Relaxed structures from a DFT study of Bi on Ge's site next to P on Ge's site in Ge (Fd-3m); at the measured lattice

They can include metastable forms, forms that only their symmetry keeps from distorting, and reference structures, such as a clean host or a free molecule. Many lattices were held, and may come from another functional. Learned potentials proposed many of the starting structures, and made any amorphous part.

A supercell with the defect (1 Bi, 62 Ge and 1 P atoms), relaxed in r2SCAN:
64
Lattice="-11.3141 0.0001 0 -0.0001 11.3155 0 0 0 -11.3156" pbc="T T T"
Ge -4.93 0.713 -10.638
Ge -10.555 0.759 -10.583
Ge -7.801 3.513 -10.588
Ge -2.115 3.542 -10.616
Ge -5.004 6.311 -10.612
Ge -10.602 6.385 -10.638
Ge -7.773 9.201 -10.616
P -2.805 8.511 -9.924
Ge -6.347 2.11 -9.195
Ge -0.678 2.152 -9.197
Ge -3.532 4.949 -9.197
Ge -9.205 4.967 -9.195
Ge -6.366 7.783 -9.197
Ge -9.163 10.638 -9.197
Ge -0.716 7.732 -9.147
Ge -3.583 10.599 -9.147
Ge -7.763 0.708 -7.763
Ge -2.093 0.713 -7.8
Ge -4.944 3.532 -7.786
Ge -10.607 3.551 -7.763
Ge -7.783 6.371 -7.786
Ge -10.601 9.223 -7.8
Ge -2.117 6.311 -7.726
Ge -5.004 9.198 -7.726
Ge -9.18 2.135 -6.377
Ge -3.535 2.11 -6.381
Ge -6.356 4.959 -6.374
Ge -9.204 7.78 -6.38
Ge -3.532 7.783 -6.365
Ge -0.696 10.619 -6.369
Ge -0.711 4.913 -6.328
Ge -6.402 10.605 -6.328
Ge -10.596 0.718 -4.963
Ge -4.968 0.707 -4.966
Ge -7.771 3.544 -4.959
Ge -10.608 6.347 -4.966
Ge -2.115 9.201 -4.957
Ge -2.142 3.514 -4.928
Ge -4.944 6.371 -4.948
Ge -7.801 9.174 -4.928
Ge -0.678 7.783 -3.566
Ge -3.532 10.637 -3.566
Ge -6.353 2.135 -3.549
Ge -0.686 2.132 -3.547
Ge -9.18 4.962 -3.549
Ge -3.535 4.968 -3.524
Ge -6.347 7.78 -3.524
Ge -9.183 10.63 -3.546
Ge -2.147 0.759 -2.175
Ge -10.555 9.168 -2.174
Ge -7.767 0.719 -2.133
Ge -10.595 3.548 -2.133
Ge -4.967 3.551 -2.122
Ge -7.763 6.348 -2.122
Ge -2.093 6.386 -2.127
Ge -4.929 9.223 -2.127
Ge -9.182 2.132 -0.728
Ge -3.532 2.152 -0.737
Ge -6.401 4.913 -0.703
Ge -0.696 4.954 -0.719
Ge -3.582 7.733 -0.696
Ge -9.163 7.783 -0.737
Ge -6.361 10.62 -0.719
Bi -0.976 10.339 -0.439

A supercell with the defect (1 Bi, 62 Ge and 1 P atoms), relaxed in HSE06:
64
Lattice="-11.3141 0.0001 0 -0.0001 11.3155 0 0 0 -11.3156" pbc="T T T"
Ge -4.932 0.71 -10.638
Ge -10.558 0.756 -10.59
Ge -7.795 3.519 -10.598
Ge -2.12 3.537 -10.611
Ge -5 6.315 -10.615
Ge -10.604 6.383 -10.638
Ge -7.778 9.196 -10.611
P -2.832 8.483 -9.897
Ge -6.348 2.115 -9.197
Ge -0.679 2.146 -9.198
Ge -9.199 4.967 -9.197
Ge -3.532 4.954 -9.198
Ge -0.717 7.738 -9.153
Ge -6.361 7.783 -9.198
Ge -9.168 10.637 -9.199
Ge -3.577 10.598 -9.153
Ge -7.766 0.71 -7.769
Ge -2.093 0.71 -7.797
Ge -10.604 3.548 -7.769
Ge -4.944 3.536 -7.785
Ge -7.779 6.371 -7.785
Ge -10.604 9.222 -7.797
Ge -2.115 6.315 -7.73
Ge -5 9.2 -7.73
Ge -9.183 2.132 -6.376
Ge -3.533 2.115 -6.38
Ge -6.359 4.956 -6.371
Ge -9.199 7.782 -6.38
Ge -3.532 7.783 -6.369
Ge -0.701 10.615 -6.365
Ge -0.703 4.919 -6.334
Ge -6.395 10.613 -6.334
Ge -10.599 0.715 -4.962
Ge -4.962 0.71 -4.963
Ge -7.775 3.54 -4.955
Ge -10.605 6.353 -4.963
Ge -4.945 6.37 -4.951
Ge -2.12 9.196 -4.952
Ge -2.132 3.52 -4.934
Ge -7.794 9.184 -4.934
Ge -0.679 7.784 -3.561
Ge -3.531 10.636 -3.561
Ge -6.354 2.132 -3.546
Ge -0.686 2.132 -3.546
Ge -9.183 4.961 -3.546
Ge -3.533 4.967 -3.529
Ge -6.348 7.782 -3.529
Ge -9.183 10.629 -3.546
Ge -2.139 0.756 -2.171
Ge -10.559 9.176 -2.171
Ge -7.768 0.715 -2.13
Ge -10.599 3.546 -2.13
Ge -4.961 3.548 -2.125
Ge -7.766 6.354 -2.125
Ge -2.093 6.383 -2.124
Ge -4.931 9.222 -2.124
Ge -9.182 2.132 -0.727
Ge -3.531 2.146 -0.736
Ge -6.396 4.919 -0.711
Ge -0.701 4.95 -0.714
Ge -3.577 7.739 -0.695
Ge -9.168 7.784 -0.736
Ge -6.365 10.615 -0.714
Bi -0.977 10.338 -0.437

A supercell with the defect (1 Bi, 62 Ge and 1 P atoms), relaxed in PBEsol:
64
Lattice="-11.3141 0.0001 0 -0.0001 11.3155 0 0 0 -11.3156" pbc="T T T"
Ge -10.57 0.744 -10.587
Ge -4.935 0.717 -10.64
Ge -7.801 3.513 -10.594
Ge -2.117 3.54 -10.614
Ge -5.001 6.314 -10.615
Ge -10.597 6.38 -10.64
Ge -7.775 9.199 -10.614
P -2.822 8.494 -9.906
Ge -6.346 2.118 -9.197
Ge -0.676 2.151 -9.199
Ge -9.196 4.969 -9.197
Ge -3.53 4.957 -9.2
Ge -0.704 7.736 -9.151
Ge -6.358 7.786 -9.2
Ge -9.163 10.64 -9.199
Ge -3.579 10.611 -9.152
Ge -7.764 0.713 -7.768
Ge -2.092 0.718 -7.795
Ge -4.943 3.538 -7.786
Ge -10.601 3.55 -7.768
Ge -7.776 6.372 -7.786
Ge -10.596 9.224 -7.795
Ge -2.114 6.314 -7.73
Ge -5.001 9.201 -7.73
Ge -9.183 2.132 -6.375
Ge -3.533 2.118 -6.381
Ge -6.358 4.956 -6.371
Ge -9.196 7.782 -6.381
Ge -3.53 7.785 -6.372
Ge -0.698 10.618 -6.367
Ge -0.702 4.917 -6.332
Ge -6.398 10.613 -6.332
Ge -10.599 0.715 -4.96
Ge -4.963 0.712 -4.965
Ge -7.774 3.54 -4.955
Ge -10.602 6.352 -4.965
Ge -4.944 6.371 -4.954
Ge -2.117 9.199 -4.955
Ge -2.135 3.514 -4.928
Ge -7.8 9.18 -4.928
Ge -0.676 7.784 -3.566
Ge -3.531 10.639 -3.566
Ge -6.354 2.132 -3.546
Ge -0.686 2.125 -3.54
Ge -9.182 4.961 -3.546
Ge -3.533 4.969 -3.532
Ge -6.346 7.782 -3.532
Ge -9.189 10.629 -3.54
Ge -2.143 0.745 -2.16
Ge -10.57 9.172 -2.16
Ge -7.771 0.716 -2.13
Ge -10.598 3.544 -2.13
Ge -4.962 3.551 -2.127
Ge -7.764 6.353 -2.127
Ge -2.091 6.381 -2.131
Ge -4.934 9.224 -2.131
Ge -9.189 2.126 -0.726
Ge -3.531 2.151 -0.739
Ge -6.398 4.917 -0.711
Ge -0.697 4.951 -0.717
Ge -3.578 7.738 -0.708
Ge -9.163 7.784 -0.739
Ge -6.363 10.618 -0.717
Bi -1.017 10.299 -0.399

A supercell with the defect (1 Bi, 62 Ge and 1 P atoms), relaxed in RPBE:
64
Lattice="-11.3141 0.0001 0 -0.0001 11.3155 0 0 0 -11.3156" pbc="T T T"
Ge -10.578 0.736 -10.603
Ge -4.93 0.716 -10.645
Ge -7.807 3.508 -10.59
Ge -2.118 3.539 -10.612
Ge -5.005 6.31 -10.622
Ge -10.598 6.385 -10.645
Ge -7.776 9.198 -10.612
P -2.843 8.472 -9.885
Ge -6.342 2.115 -9.197
Ge -0.672 2.149 -9.204
Ge -9.199 4.972 -9.198
Ge -3.529 4.959 -9.201
Ge -0.706 7.74 -9.155
Ge -6.356 7.786 -9.201
Ge -9.165 10.644 -9.204
Ge -3.575 10.61 -9.155
Ge -7.763 0.713 -7.77
Ge -2.086 0.717 -7.8
Ge -4.941 3.54 -7.788
Ge -10.601 3.552 -7.77
Ge -7.774 6.374 -7.788
Ge -10.597 9.229 -7.8
Ge -2.108 6.31 -7.726
Ge -5.005 9.208 -7.726
Ge -9.18 2.134 -6.378
Ge -3.533 2.115 -6.385
Ge -6.358 4.957 -6.372
Ge -9.199 7.783 -6.385
Ge -3.529 7.786 -6.374
Ge -0.699 10.616 -6.366
Ge -0.704 4.909 -6.324
Ge -6.406 10.612 -6.324
Ge -10.597 0.717 -4.965
Ge -4.961 0.712 -4.966
Ge -7.773 3.542 -4.956
Ge -10.602 6.354 -4.966
Ge -4.942 6.373 -4.956
Ge -2.118 9.197 -4.954
Ge -2.139 3.509 -4.922
Ge -7.805 9.176 -4.922
Ge -0.672 7.79 -3.564
Ge -3.526 10.643 -3.564
Ge -6.351 2.134 -3.548
Ge -0.682 2.123 -3.538
Ge -9.18 4.964 -3.548
Ge -3.532 4.973 -3.529
Ge -6.342 7.783 -3.529
Ge -9.191 10.633 -3.538
Ge -2.127 0.737 -2.152
Ge -10.578 9.188 -2.152
Ge -7.766 0.718 -2.132
Ge -10.596 3.549 -2.132
Ge -4.96 3.552 -2.127
Ge -7.763 6.355 -2.127
Ge -2.086 6.386 -2.13
Ge -4.929 9.23 -2.13
Ge -9.191 2.123 -0.73
Ge -3.525 2.149 -0.743
Ge -6.406 4.908 -0.71
Ge -0.699 4.95 -0.716
Ge -3.574 7.741 -0.706
Ge -9.165 7.79 -0.743
Ge -6.364 10.617 -0.716
Bi -1.037 10.279 -0.379
